Compound  System  Functional  Remark  Gas-phase electronic part of the Gibbs energy barrier at 25 °C [kJ/mol]  Continuum solvation part of the Gibbs energy barrier at 25 °C [kJ/mol]  Zero-point part of the Gibbs energy barrier at 25 °C [kJ/mol]  Thermal enthalpy part of the Gibbs energy barrier at 25 °C [kJ/mol]  Entropic (-TΔS) part of the Gibbs energy barrier at 25 °C [kJ/mol]
the aqueous cleavage of the Si-Cl bond of Si(OSiH3)3-Cl (a cluster model of SiO2 with leftover Cl) by HF  3 further explicit waters, etchant at 1 mol/L, direct path with no adduct  ωB97M-V/SMD//B3LYP-D4  this method missed its lab check  16.8  -33.7  7.8  -1.6  61.6
the aqueous cleavage of the Ta-N bond of TaO(OH)2-NHTaO(OH)2 (a cluster model of the oxidised surface of a nitride of Ta) by water  3 further explicit waters, in pure water, hydrolysis  ωB97M-V/SMD//B3LYP-D4  this method missed its lab check; the metal has fewer neighbors than in many solids, so may react far more easily than its film; the metal may hold too few waters; ωB97M-V's barriers on metals are below measured ones; forms with a further bridge, which can be much lower, were left out  43.8  6.2  -5.1  0.1  -1.2
the aqueous cleavage of the Si-O bond of Si(OH)3-OAl(OH)3⁻ (a cluster model of a silicate of Al) by H3PO4  3 further explicit waters, etchant at 1 mol/L, associative path  ωB97M-V/SMD//B3LYP-D4  this method missed its lab check; the metal has fewer neighbors than in many solids, so may react far more easily than its film; the metal may hold too few waters; forms with a further bridge, which can be much lower, were left out  92.9  -24.5  0.8  -1.2  3.6
cleavage of the Ga–P bond by HF in water for the Ga(OH)2(H2O)-PH2 cluster model of GaP  6 additional explicit water molecules, 1 M etchant, pathway in which the metal first binds the incoming group  ωB97M-V/SMD//B3LYP-D4  this method missed its lab check; the metal has fewer neighbors than in many solids, so may react far more easily than its film; the metal may hold too few waters; ωB97M-V's barriers on metals are below measured ones  101.7  -21.4  -11.4  -1.7  4.7
cleavage of the Si–O bond by aqueous HF2⁻ in the Si(OSiH3)2Cl-OSiH3 cluster model of SiO2  associative attack at 1 molar etchant, with 3 more water molecules included explicitly  ωB97M-V/SMD//B3LYP-D4  this method missed its lab check  -67.3  42.4  10.5  1.7  57.1
aqueous cleavage of the Si-O bond of SiH-O at a corner of the cage Si4O6, whose other corners bear H (a cluster model of hydrogen silsesquioxane) by HF2⁻  associative attack at 1 molar etchant, with 3 more water molecules included explicitly  ωB97M-V/SMD//B3LYP-D4  this method missed its lab check; rough, as its top isn't a saddle  -41.5  16.5  4.8  1.6  51.0
Ge(OH)3-OGe(OH)3 + NH2OH(aq) (Ge–O cleavage, attack via the etchant's O, GeO2 cluster model)  associative attack at 1 molar etchant, with 3 more water molecules included explicitly  ωB97M-V/SMD//B3LYP-D4  this method missed its lab check  -23.2  5.6  5.8  -6.5  70.9
the aqueous cleavage of the Si-N bond of Si(OSiH3)3-NHSiH3 (a cluster model of silicon oxynitride) by F⁻  3 further explicit waters, etchant at 1 mol/L, associative path  ωB97M-V/SMD//B3LYP-D4  this method missed its lab check; ωB97M-V's Si-N barriers are far below those from measured etch rates  -60.9  64.0  8.1  -11.8  84.4
cleavage of the Si–O bond by HF in water for the Si(OH)3-OSiH3 cluster model of SiO2  no further explicit waters, etchant at 1 mol/L, associative path  ωB97M-V/SMD//B3LYP-D4  this method missed its lab check  54.9  -4.0  11.0  -4.9  38.9
oxidative reaction of the HO2⁻ ion with the Ge–Ge linkage of GeH2F–GeH3 (a molecular model of germanium) in aqueous medium  microsolvated by 3 additional H2O, c(etchant) = 1 mol/L, oxidation in multiple steps  ωB97M-V/SMD//B3LYP-D4  this method missed its lab check; probably too high, as this functional overestimates saddles with a long O-O bond; ωB97M-V's barriers for Ge and SiGe are far above those from measured etch rates  74.0  21.8  -5.5  -1.7  3.4
aqueous cleavage of the Sn-O bond of Sn(CH3)(OH)2-OSn(OH)2CH3 (a cluster model of a tin-oxo resist) by Cl⁻  3 additional explicit water molecules, 1 M etchant, pathway in which the metal first binds the incoming group  ωB97M-V/SMD//B3LYP-D4  this method missed its lab check; the metal has fewer neighbors than in many solids, so may react far more easily than its film; the metal may hold too few waters; ωB97M-V's barriers on metals are below measured ones; forms with a further bridge, which can be much lower, were left out  34.3  7.7  -6.6  0.8  -3.9
F⁻-induced rupture of the Si–Si bond in the model silicon cluster SiH(SiH3)2-SiH3 in water with NH4⁺ present  explicit solvation by 3 extra waters, 1 molar etchant in preassociated form, associative channel  ωB97M-V/SMD//B3LYP-D4  this method missed its lab check  116.5  -49.5  0.5  2.7  48.5
aqueous cleavage of the Si-O bond of Si(OH)-O at a corner of the prism Si6O9, on the edge between its two triangles, whose other corners bear H (a cluster model of SiO2) by HF2⁻  associative attack at 1 molar etchant, with 3 more water molecules included explicitly  ωB97M-V/SMD//B3LYP-D4  this method missed its lab check  -79.5  60.3  10.4  -3.2  64.7
cleavage of the In–Sb bond by aqueous OH⁻ in the InCl2(H2O)-SbH2 cluster model of InSb  extra explicit H2O: 3, etchant: 1 mol/L, reaction type: hydrolysis  ωB97M-V/SMD//B3LYP-D4  this method missed its lab check; the metal has fewer neighbors than in many solids, so may react far more easily than its film; the metal may hold too few waters; ωB97M-V's barriers on metals are below measured ones  120.1  14.5  -14.2  -2.8  3.9
F⁻-induced Ge–O bond scission in the GeO2 model cluster Ge(OH)F2-OGe(OH)3 in water  associative attack at 1 molar etchant, with 3 more water molecules included explicitly  ωB97M-V/SMD//B3LYP-D4  this method missed its lab check  55.0  -17.1  -12.1  -3.0  4.6
Si-H bond cleavage in SiH(GeH3)F-H (SiGe cluster model) by aqueous HF  associative attack at 1 molar etchant, with 3 more water molecules included explicitly  ωB97M-V/SMD//B3LYP-D4  this method missed its lab check  37.4  -16.4  -4.0  2.0  44.4